a-In-Zn-O (cation ratio In:Zn = 1:2), Zn atom (bonded to 5 O at 1.99 to 2.21 Å), melt-quench model no. 2, without defects by r²SCAN with semicore states (remark: such values missed their lab check; a learned potential made the glass) → C_Q (e²qQ/h) of ⁶⁷Zn 12.3 MHz
InGaZnO₄ in the amorphous phase, Zn atom (bonded to 4 O and 1 H; to 4 O without the defect; 1.72 Å from the defect) at an O vacancy holding two H (charge 0; as two H on metals; the missing O was bonded to 1 Ga and 3 Zn; nearest metals Zn at 1.7 Å, Zn at 1.9 Å, Zn at 2.5 Å, Ga at 3.1 Å and In at 3.4 Å) by HSE06 on r²SCAN geometries (remark: such values missed their lab check; a learned potential made the glass) → C_Q (e²qQ/h) of ⁶⁷Zn 22.1 MHz